crystal & symmetry & case & method & remark & result & lab value \\
\hline
ScAgSe$_2$ & #160 & uniaxially strained by -1.5% along [0001] & HSE06 hybrid DFT & - & calculated electronic band gap 1.8 eV & - \\
Ti4Ru3Ag & Pmmm & - & r²SCAN+D3(BJ)-ATM+SOC & - & cell volume per atom 15 Å3/atom & - \\
ScNi$_2$Pb & #225 & - & r2SCAN meta-GGA & - & volumetric mass density 9.791 g cm⁻³; average nearest-neighbour interatomic distance 2.730 Å; lattice parameter a 6.305 Å; average Ni-site bond length (8 nearest neighbors) 2.730 Å & - \\
Hf$_2$Mn$_3$Ir & #166 & - & DFT (PBEsol) & not the ground state & total magnetic moment per atom 0.3 μB/atom & - \\
ordered Ga$_{0.875}$Al$_{0.125}$S & #156 & uniaxially strained by -1% along [11$\bar{2}$0] & HSE06+D3(BJ) & - & calculated electronic band gap 2.0 eV & - \\
RbBrF$_2$ & #194 & +2.25% shear, axes [0001] and [1$\bar{1}$00] & r2SCAN meta-GGA & - & average nearest-neighbour interatomic distance 2.189 Å; minimum distance from Br to its nearest neighbors 1.977 Å; largest Br–ligand distance in the first coordination shell 1.977 Å & - \\
AlB2-type TiB$_2$ & - & - & HSE06 hybrid DFT & - & calculated electronic band gap 0.0 eV & band gap 0 eV (a metal, no gap) \\
TlAlPAs & #115 & - & PET-OMAD-S (machine-learned potential) & without LO-TO splitting & highest optical phonon frequency at Γ 390 cm⁻¹ & - \\
TiNbRu$_2$ & #123 & +2.4% shear, axes [100] and [001] & r2SCAN meta-GGA & without LO-TO splitting & highest optical phonon frequency at Γ 258 cm⁻¹ & - \\
ordered Mg$_{0.2}$Zn$_{0.8}$Se & #119 & - & r2SCAN meta-GGA & - & lowest Γ-point phonon frequency excluding acoustic modes (imaginary reported as negative) 49.15 cm⁻¹ & - \\
Mo$_3$Pt$_2$Cu$_3$ & #115 & - & HSE06 hybrid DFT & - & DOS within ~0.2 eV of E$_F$ 0.441 states/eV per atom & - \\
GdB$_6$ & #221 & - & HSE06 hybrid DFT & - & calculated electronic band gap 0.0 eV & - \\
BaZrAs$_2$O$_8$ & #147 & - & DFT (PBEsol) & - & conduction-band effective mass 0.60 m0 & - \\
Al$_2$BAs$_3$ & #156 & (0001) biaxial strain, ε = +2% & TASK & - & calculated minimum direct band gap 0.829 eV & - \\
BaScMg & Imma & - & r2SCAN meta-GGA & - & calculated electronic band gap 0.0 eV & - \\
Y$_3$Rh$_2$Ag & #123 & (001) biaxial strain, ε = +0.75% & DFT (PBEsol) & - & lowest Γ-point phonon frequency excluding acoustic modes (imaginary reported as negative) 58.06 cm⁻¹ & - \\
TaS2 & R-3m & +6.75% shear strain between [11-20] and [1-100] & HSE06+D3(BJ) & - & calculated electronic band gap 0.0 eV & - \\
LiH & R3m & -4.5% biaxial strain in the (0001) plane & DFT (PBEsol) & - & strain energy per atom 12.26 meV/atom; mean in-plane stress σ$_∥$ (positive = tensile) -5.972 GPa & - \\
AlAu$_2$Cu$_9$ & #164 & - & HSE06 hybrid DFT & - & cell volume per atom 13 Å3/atom & - \\
Sc$_2$Si$_2$O$_7$ & #14 & - & DD-r²SCANH & - & calculated electronic band gap 8.3 eV & - \\
Cs$_3$KLi$_2$P$_2$ & #6 & - & SOGGA11 & - & one-third of the trace of the high-frequency dielectric tensor 4.970; static refractive index n(0) averaged over directions 2.229 & - \\
CuGeNO & #26 & - & MACE-MPA-0 (machine-learned potential) & - & bulk modulus 54 GPa & - \\
LaScS$_2$ & #166 & - & SevenNet-l3i5 (machine-learned potential) & - & second-order elastic constant C$_{44}$ 58.97 GPa; Voigt-Reuss-Hill Poisson ratio ν$_{VRH}$ 0.333; v$_L$ (polycrystal) 5.482 km/s; shear sound speed (polycrystalline) 2.745 km/s; θ$_D$ from elastic constants 331.1 K & - \\
InGa2P2As & Cm & on the lattice of InGa2P2Sb & HISS & - & calculated electronic band gap 1.5 eV & - \\
MgCdSi$_2$P$_4$ & #82 & - & PET-OMat-S (machine-learned potential) & - & cell volume per atom 21 Å3/atom & - \\
W$_3$S$_8$O & #65 & at p = 2 GPa & DFT (PBEsol) & - & lowest Γ-point phonon frequency excluding acoustic modes (imaginary reported as negative) -443.7 cm⁻¹ & - \\
Rb$_2$MgCl$_4$ & #139 & - & DFT (PBEsol) & - & formation energy from the elements -2.0 eV per atom & - \\
LiZnSbO$_4$ & #82 & - & WC & - & calculated electronic band gap 2.0 eV & - \\
Ge3SeTe2 & P3m1 & +2.4% biaxial strain in the (0001) plane, other dimensions held & PET-OMat-S (machine-learned potential) & - & strain energy per atom 8.810 meV/atom; mean in-plane stress σ$_∥$ (positive = tensile) 2.124 GPa & - \\
KSrAs & #216 & - & r2SCAN meta-GGA & - & formation energy from the elements -0.9 eV per atom & - \\
TaAu$_5$ & #12 & at p = 3 GPa & DFT (PBEsol) & - & cell volume per atom 17 Å3/atom & - \\
ZrMoZn$_4$ & #216 & - & r2SCAN meta-GGA & - & lattice parameter a 7.103 Å; volumetric mass density 8.315 g cm⁻³; average nearest-neighbour interatomic distance 2.646 Å; minimum distance from Zn to its nearest neighbors 2.496 Å; largest Zn–ligand distance in the first coordination shell 2.527 Å & - \\